{"compound": "intermetallic NbCu2Al", "space_group": "P63/mmc", "method": "PBEsol", "density of states within about 0.2 eV of the Fermi energy [states/eV per atom]": 0.315, "G_VRH [GPa]": 78.04, "VRH Young's modulus [GPa]": 202.4, "C11 [GPa]": 266.3, "C12 [GPa]": 133.1, "C13 [GPa]": 97.66}
{"compound": "BaRh2Cu", "space_group": "R-3m", "method": "PBEsol", "bulk resistivity at room temperature [μΩ cm]": 56}
{"compound": "AgCd2InS4", "space_group": "I-42m", "method": "PBEsol", "average electron effective mass [m_e]": 0.09}
{"compound": "Be2 Mg2 S1 Te3", "space_group": "P-4m2", "method": "r²SCAN", "remark": "without LO-TO splitting", "highest optical phonon frequency at Γ [1/cm]": 481}
{"compound": "Ag3CuCl4 (silver copper chloride)", "space_group": "I-42m", "system": "+3.6% biaxial strain in the (100) plane, other dimensions held", "method": "GFN1-xTB (tight binding)", "min. optical phonon freq. at Γ (imag. as negative) [1/cm]": 54.80}
{"compound": "1T-HfSe2", "space_group": "P-3m1", "system": "+1.2% shear strain between [1-100] and [11-20]", "method": "rev-vdW-DF2", "min. optical phonon freq. at Γ (imag. as negative) [1/cm]": 92.47, "average lattice thermal conductivity at 300 K [W m⁻¹ K⁻¹]": 7.414, "lattice contribution to the thermal conductivity normal to the c axis at 300 K [W m⁻¹ K⁻¹]": 10.00, "c-axis component of the lattice thermal conductivity tensor at 300 K [W m⁻¹ K⁻¹]": 2.239, "κl,avg (300 K, no isotope scattering) [W m⁻¹ K⁻¹]": 7.489}
{"compound": "Ba2 Lu1 O6 P1", "space_group": "Fm-3m", "method": "MACE-MPA-0 (machine-learned potential)", "min. optical phonon freq. at Γ (imag. as negative) [1/cm]": 130.2}
{"compound": "CaZnO2 (calcium zinc oxide)", "space_group": "Cmcm", "method": "r²SCAN", "density ρ [g/cc]": 4.623, "mean NN distance [angstrom]": 2.058, "unit-cell parameter a [angstrom]": 3.188, "unit-cell edge length b [angstrom]": 10.91, "c [angstrom]": 5.675, "⟨d⟩ from the Ca site to its 6 NNs [angstrom]": 2.425}
{"compound": "intermetallic RhAu", "space_group": "I41/amd", "method": "HSE06", "calculated band-gap energy [eV]": 0.0}
{"compound": "Cs2Pt3Se4 (cesium platinum selenide)", "space_group": "Fmmm", "method": "r²SCAN", "mean high-frequency relative permittivity": 6.242, "zero-frequency electronic refractive index (directional average)": 2.498}
{"compound": "Al1 As3 In3 P1", "space_group": "P3m1", "method": "PET-MAD-S 1.6 (machine-learned potential)", "average volume per atom [Å3/atom]": 26}
{"compound": "intermetallic Ba2ZnSn", "space_group": "Fm-3m", "method": "PBEsol+SOC", "E_f [eV per atom]": -0.5}
{"compound": "HfTaGaC (hafnium tantalum gallium carbide)", "space_group": "P-3m1", "system": "+0.5% biaxial strain in the (11-20) plane", "method": "r2SCAN+SOC", "average volume per atom [Å3/atom]": 15}
{"compound": "CsNaHgF6 (cesium sodium mercury fluoride)", "space_group": "P3m1", "method": "PET-MAD-S 1.6 (machine-learned potential)", "average volume per atom [Å3/atom]": 19}
{"compound": "BaBePH", "space_group": "P3m1", "method": "MACE-MPA-0 (machine-learned potential)", "average volume per atom [Å3/atom]": 18}
{"compound": "intermetallic TiTa2", "space_group": "I4/mmm", "method": "WC", "density of states within about 0.2 eV of the Fermi energy [states/eV per atom]": 1.857, "average band velocity magnitude at EF [10⁵ m/s]": 3.244}
{"compound": "ScLu2AlO6 (scandium lutetium aluminum oxide)", "space_group": "C2/m", "method": "r2SCAN+D3(BJ)-ATM", "average volume per atom [Å3/atom]": 11}
{"compound": "PbZn3Se2Te2", "space_group": "Pm", "method": "PBEsol", "θD from the mean sound velocity [K]": 170.4}
{"compound": "Ca2 Ge1 Se3", "space_group": "P-3m1", "system": "on the lattice of Ca2SnSe3", "method": "HSE06", "calculated smallest direct gap [eV]": 2.217}
{"compound": "NaCoF6 (sodium cobalt fluoride)", "space_group": "R-3", "system": "on the lattice of NaIrF6", "method": "BLYP", "density of states within about 0.2 eV of the Fermi energy [states/eV per atom]": 0.942, "spin polarization near the Fermi level [%]": -100, "largest single-site spin moment (m_max) [μ_B]": 1.320}
{"compound": "Co2Fe3", "space_group": "C2/m", "system": "+2.4% biaxial strain in the (001) plane", "method": "N12", "average volume per atom [Å3/atom]": 11}
{"compound": "Al2 As2 In1 N1", "space_group": "I-4m2", "method": "PBEsol", "C44 [GPa]": 38.60, "νH": 0.319, "calculated Vickers hardness (empirical relation) [GPa]": 5.290, "longitudinal wave speed cL in a polycrystal [km/s]": 5.215, "vt (polycrystal) [km/s]": 2.687, "θD from the mean sound velocity [K]": 335.9}
{"compound": "Ca2 H2 Se1", "space_group": "I4/mmm", "method": "BEEF-vdW", "E_f [eV per atom]": -1.1}
{"compound": "PtTiGeSi", "space_group": "Pmn21", "method": "r²SCAN", "bulk resistivity at room temperature [μΩ cm]": 58}
{"compound": "intermetallic MnFeGa2", "space_group": "Fm-3m", "system": "on the lattice of MnFeAl2", "method": "PBEsol+DMFT", "largest long-lived d-shell local moment in the paramagnetic state [μ_B]": 2.541, "maximum instantaneous local moment of a d shell [μ_B]": 2.935}
{"compound": "LaCu2Zn2", "space_group": "I4/mmm", "system": "+3% biaxial strain in the (110) plane", "method": "r²SCAN", "average volume per atom [Å3/atom]": 18}
{"compound": "BaMgS2O8", "space_group": "R-3", "method": "PET-MAD-S 1.6+D3(BJ) (machine-learned potential)", "G_VRH [GPa]": 39.09, "VRH Young's modulus [GPa]": 97.20, "C11 [GPa]": 131.3, "C12 [GPa]": 35.42, "C13 [GPa]": 44.14, "C33 [GPa]": 74.63}
{"compound": "wurtzite MgSe", "method": "PBEsol", "remark": "without LO-TO splitting", "highest optical phonon frequency at Γ [1/cm]": 289}
{"compound": "Heusler MnCo2Si", "system": "+1% biaxial strain in the (001) plane", "method": "PBEsol", "magnetic moment [μ_B/atom]": 1.2, "observed": "unstrained MnCo2Si (L2_1 Heusler, Fm-3m): saturation moment per atom 1.25 μB"}
{"compound": "Hf3ZrO8 (hafnium zirconium oxide)", "space_group": "P-43m", "method": "LDA", "E_f [eV per atom]": -3.9}
{"compound": "intermetallic Mg2PdGa3", "space_group": "Pmm2", "method": "HSE06", "remark": "doubtful: the k-mesh, or the interpolation on it, may be too coarse", "density of states within about 0.2 eV of the Fermi energy [states/eV per atom]": 0.323}
{"compound": "Co3Al2Ge2 (cobalt aluminum germanide)", "space_group": "Immm", "system": "-1% biaxial strain in the (100) plane", "method": "HSE06", "average volume per atom [Å3/atom]": 12}